- AgPd9Ta2 in P4/mmm: r2SCAN average volume of tantalum atoms by Bader partitioning 12.8 Å^3, average volume of palladium atoms by Bader partitioning 15.8 Å^3, average volume of silver atoms by Bader partitioning 15.6 Å^3
- Co6Y12Te in Im-3: r2SCAN average volume of yttrium atoms by Bader partitioning 20.4 Å^3, average volume of cobalt atoms by Bader partitioning 26.5 Å^3, average volume of tellurium atoms by Bader partitioning 45.5 Å^3
- La4Te3S4 in C2/m: r2SCAN+rVV10 average volume of lanthanum atoms by Bader partitioning 22.1 Å^3, average volume of tellurium atoms by Bader partitioning 46.9 Å^3, average volume of sulfur atoms by Bader partitioning 31.0 Å^3
- Ag4AuZn4 in I4/mmm: r2SCAN average volume of silver atoms by Bader partitioning 16.9 Å^3, average volume of gold atoms by Bader partitioning 20.1 Å^3, average volume of zinc atoms by Bader partitioning 13.8 Å^3
- CsPbBrF2 in Cmcm: r2SCAN average volume of cesium atoms by Bader partitioning 35.6 Å^3, average volume of lead atoms by Bader partitioning 26.1 Å^3, average volume of bromine atoms by Bader partitioning 43.5 Å^3, average volume of fluorine atoms by Bader partitioning 15.7 Å^3
- GaV3C in Cmcm: r2SCAN average volume of vanadium atoms by Bader partitioning 10.5 Å^3, average volume of gallium atoms by Bader partitioning 17.7 Å^3, average volume of carbon atoms by Bader partitioning 10.8 Å^3
- La3Rh4In2 in C2/m: r2SCAN average volume of lanthanum atoms by Bader partitioning 22.5 Å^3, average volume of rhodium atoms by Bader partitioning 23.5 Å^3, average volume of indium atoms by Bader partitioning 21.7 Å^3
- Au3Pr3Sb4 in I-43d: r2SCAN+rVV10 average volume of praseodymium atoms by Bader partitioning 20.8 Å^3, average volume of gold atoms by Bader partitioning 24.7 Å^3, average volume of antimony atoms by Bader partitioning 29.9 Å^3